Simulation summary

RPA@r²SCAN run on AgAlSe2 (P3m1) finished: formation energy = -0.71 eV per atom
optB88-vdW run on LiScCl4 (P2/m) finished: formation energy = -2.36 eV per atom